Simulation summary

Formula; Space group; System; Functional; Remark; Result
production of OAc⁻ plus Ge(OAc) by dissociative attachment of a free electron to vapor-phase Ge(OAc)₂; -; -; PBE0-D3(BJ)//ωB97X-D3(BJ); not checked against measurements; thermochemical threshold at 0 K 0.94 eV
half-monolayer (2×1) phase of O in triply coordinated sites on Mo(110); -; S atom (bonded to 3 O and C) of intact adsorbed MeSO3H, coverage 0.89 per nm²; r2SCAN+rVV10; at best metastable, as a reacted form is lower; "length of the shortest sulfur–oxygen bond 1.42 Å; d_max(S–O) 1.54 Å; r(S-C) 1.76 Å; height relative to the topmost heavy atom of the surface before adsorption 2.4 Å"
amorphous SiO2 on amorphous InGaZnO4; -; "O atom (bonded to 1 H at 1.01 Å, 1 Ga at 1.97 Å and 2 In at 2.17 to 2.42 Å; bonded to the added H; 4.1 Å into the amorphous InGaZnO4 from the interface) at Sn on Ga's site with added H (charge +2; 3.1 Å into the amorphous InGaZnO4 from the interface) in a stack"; PBEsol ΔSCF on HSE06 geometries; "atoms' shifts narrowly missed their lab check; one small model of the interface"; "O 1s BE shift (reference: mean peak position inside the amorphous InGaZnO₄, defect absent) 1.99 eV; initial-state contribution to the O 1s core-level shift relative to the mean line position inside defect-free amorphous InGaZnO₄ 1.58 eV; core-hole relaxation contribution to the O 1s chemical shift vs. the defect-free a-InGaZnO₄ interior average 0.41 eV"
one oxygen atom introduced into the amorphous Ru₇₀Ta₃₀ structure; -; in one cell, at the highest saddle of the easiest endless path, with nearby atoms Ta 1.96, Ta 1.97, Ru 2.12 Å away, without zero-point energy; PBEsol on rescaled r2SCAN geometries; "not checked against measurements; for H in metallic glasses such barriers are mostly above the measured ones; a learned potential made the glass"; "activation energy of permeability (per atom, from triplet-state O₂ gas) -0.75 eV; activation energy for diffusion Q_d 1.65 eV"
amorphous InGaZnO4 of low density (4.75 g/cm³); -; "Zn atom (with a share of the trapped electrons; neighbours O at 1.96 and 1.97 Å; nearest metal Ga at 2.40 Å; 4.02 Å from the defect) at an O vacancy holding one H (charge -1; as H on metal; the missing O was bonded to 1 Ga and 3 Zn; nearest metals Ga at 1.7 Å, Zn at 1.8 Å, Zn at 2.1 Å, Ga at 3.7 Å and In at 3.7 Å)"; HSE06 on r2SCAN geometries; "such values missed their lab check; a learned potential made the glass; it may ionize in a larger cell; metals trap two of the electrons, and in HSE06 such forms are almost never as stable as charge +1"; "⁶⁷Zn NQCC (C_Q) 35.6 MHz; asymmetry parameter of the nuclear quadrupole interaction 0.65"
the aqueous equilibrium [Ir(H2O)6]³⁺ + NH3 ⇌ [Ir(NH3)(H2O)5]³⁺ + H2O; -; -; DLPNO-CCSD(T)/CBS//B3LYP-D4 plus ωB97M-V/SMD solvation with no outer waters; "the same calculation in ωB97M-V/SMD missed its lab check; the method's mean absolute error on like measurements is 9.5 log units"; common logarithm of the equilibrium binding constant at 25 °C 16.3
LaGa₆; P4/nbm; r2SCAN structure; HSE; -; "G/A (ballistic) across (001) 0.149 ×10¹⁵ S/m²; G/A (ballistic) across (100) 0.262 ×10¹⁵ S/m²; G/A (ballistic) across (110) 0.295 ×10¹⁵ S/m²; G/A (ballistic) across (101) 0.232 ×10¹⁵ S/m²; G/A (ballistic) across (111) 0.267 ×10¹⁵ S/m²"
gas-phase reaction Al(CH3O)I2 → AlI2 + CH3O; -; -; a collision-limit estimate on r2SCAN-D4//PBE0-D3(BJ) with Lindemann falloff; not checked against measurements; log10(k_max / s⁻¹) at 300 °C in 100 Pa N₂, with k_max an upper bound on the rate constant -20.1
m-HfO₂ (P21/c) with 12.5 cat.% Ce clustered on adjacent cation sites; -; stress-free, Hf28Ce4O64 cell; LDA; -; "pseudocubic short-axis length 5.109 Å; intermediate pseudocubic lattice constant 5.185 Å; long-axis lattice parameter of the pseudocubic cell 5.256 Å"
CH2F2 adsorbed on hydroxylated α-Al2O3(0001), with 15.3 bridging OH per nm²; -; coverage 0.73 per nm², intact; RPBE-D3//r2SCAN+rVV10; not checked against measurements; adsorbate binding energy E_b (more negative = stronger binding) -0.34 eV
Ir(CH₂CHCH₂)(CO)₃* → Ir(CH₂CHCH₂)(CO)₂* + CO* reaction on silicon-terminated IrSi(011) (axes b < a < c); -; -; harmonic transition-state theory on rev-vdW-DF2; this method missed its lab check on barriers; "log10 k_fwd (s⁻¹) at 200 °C 11.6; log10 k_fwd (s⁻¹) at 300 °C 12.0; log10 k_fwd (s⁻¹) at 400 °C 12.4; log10 of the backward rate constant in site⁻¹ s⁻¹ at 300 °C and unit coverages 5.2; log₁₀ of the surface reaction probability per collision from the gas phase at 300 °C 0.0"
cleavage of the AlCl₂–PH₃ bond in gas-phase AlCl₂(PH₃); -; -; B2GP-PLYP-D3(BJ)//ωB97X-D3(BJ); not checked against measurements; D_0 0.55 eV
Re on Rh(111) in pseudomorphic registry; -; 1 monolayer; r2SCAN+rVV10; the slab's magnetism may be an artefact; "work function Φ 5.66 eV; shortest adlayer–Rh(substrate) interatomic distance, first adlayer 2.60 Å; q_Bader per atom (first layer) 0.15 e; magnitude of the topmost atomic layer's Hirshfeld magnetic moment per atom (spin only) 0.00 Bohr magnetons; top-layer ε_d relative to E_F -1.04 eV"
aqueous half-reaction [Fe(CH3N5)(OH)(H2O)4]²⁺ + e⁻ ⇌ [Fe(CH2N5)(H2O)5]⁺; -; ligand, in any protonation state: 5-aminotetrazolate; r2SCAN-D4/SMD//B3LYP-D4 with 12 explicit outer waters; the method's mean absolute error on like measurements is 0.30 V; E° vs SHE 0.22 V
the gas-phase reaction Ir(thd)(chd) + H2 → IrH(chd) + Hthd; -; chd: 1,3-cyclohexadiene, thd: 2,2,6,6-tetramethyl-3,5-heptanedionato; PBE0-D3(BJ); not checked against measurements; "reaction enthalpy ΔH_r at T = 298 K 148.4 kJ mol⁻¹; molar reaction entropy Δ_rS_m at 298 K and 1 bar 83 J/(mol K)"
adsorbate-free Si-terminated Ge(001) surface with 2×1 periodicity; -; reaction PH3(g) → PH2* + H* (dissociative adsorption) at the two atoms of one dimer (bare Si and bare Si), 2.56 nm² cell; transition-state theory on RPBE//r2SCAN+rVV10; r2SCAN+rVV10 missed its lab check on barriers; "common logarithm of the barrier-crossing frequency per free site, in s⁻¹, from the gas at 1 Torr and 500 °C 2.2; log10 of the rate constant in s⁻¹ from the adsorbed state at 300 °C 7.6; log10 of the rate constant in s⁻¹ from the adsorbed state at 400 °C 8.3; log10 of the rate constant in s⁻¹ from the adsorbed state at 500 °C 8.9"